Simulation summary

Q: What does HISS give for interstitial oxygen close to the interface of m-HfO2(001) with amorphous SiO2 (5.4 Å into the amorphous SiO2 from interface 2, bonded to 2 Si at charge 0, bonded to 2 Si at charge -2, Fermi level at the VBM of monoclinic HfO2, against O2 molecules) (remark: one site in one model; the defect moves or rebonds away from this site; not converged with the cell's size; not checked against measurements)?
A: The E_f (q = -2) is 7.57 eV.

Q: What does HISS give for an O vacancy near the interface of SiO2 on the polar faces of Al0.25Ga0.75N (1.4 Å inside the a-SiO2 layer, measured from interface 2 with the N-face (000-1) of Al0.25Ga0.75N, site bonded to 2 Si atoms, with the Fermi level at the Al0.25Ga0.75N VBM and the O2 molecule as the chemical-potential reference) (remark: one site in one model; not converged with the cell's size; not checked against measurements)?
A: The E_f (q = +2) is 0.56 eV.

Q: What does optB88-vdW//rev-vdW-DF2 give for OH/RhSi(011) (MnP-type, b < a < c setting, Si-terminated) with 12.6 Si/nm² preadsorbed (simulation cell of 1.58 nm² in the surface plane) (remark: the same calculation in rev-vdW-DF2 missed its lab check on clean surfaces; the surface itself rearranges; the layer rearranges into a higher form than its reference, and a lower one may exist; the search may have missed a lower arrangement of the layer)?
A: The formation energy ΔEf with respect to gaseous H2O and H2 is -1.23 eV and the adsorption energy relative to that on the clean surface (positive = destabilized) is 0.07 eV.

Task: estimate the HSE06 result for an O vacancy near the interface of amorphous La2O3 on amorphous SiO2 (0.5 Å into the amorphous La2O3 from interface 1, at a site bonded to 2 La + 1 Si, Fermi level at the VBM of amorphous La2O3, against O2 molecules) (remark: one site in one model; not checked against measurements).
Answer: E_f (q = 0) 5.46 eV

Q: What does HSE06 give for interstitial O atom in the vicinity of the a-HfO2/a-Al2O3 interface (in a-Al2O3, 1.7 Å from interface 1, nearest neighbours 2 Al + 1 Hf (q = +2) and 3 Al (q = -2), EF at the top of the a-HfO2 valence band, vs. O2 molecules) (remark: one site in one model; not checked against measurements)?
A: The E_f (q = 0) is 0.88 eV.

Task: estimate the RPBE//rev-vdW-DF2 result for Al(EtCp)(CH3) adsorbed on Al/Ru-terminated RuAl(110) (remark: the same calculation in rev-vdW-DF2 missed its lab check; an adsorbate's ring lies on the surface, and has nearly left its metal; some starts fell apart, so it may be short-lived).
Answer: energy of formation from Al(s), CH4(g) and H2(g) 7.63 eV

Q: What does optB88-vdW//rev-vdW-DF2 give for SiHI2 adsorbed on Si-terminated tetragonal WSi2(112) precovered with 12.9 O per nm² (1.24 nm² cell) (remark: the same calculation in rev-vdW-DF2 missed its lab check on clean surfaces; the surface itself rearranges; may include a further rebuilding of the surface)?
A: The energy of formation from HI(g), SiH4(g) and H2(g) is -2.22 eV.

Task: estimate the r²SCAN result for an O-vacancy defect near the Hf0.5Zr0.5O2(100) (orthorhombic)/Al2O3 (amorphous) interface (0.7 Å into the amorphous Al2O3 from interface 1, at a site bonded to 2 Al + 1 Hf, Fermi level at the VBM of orthorhombic Hf0.5Zr0.5O2, against O2 molecules) (remark: one site in one model; not checked against measurements).
Answer: E_f (q = +1) 2.70 eV and E_f (q = 0) 6.74 eV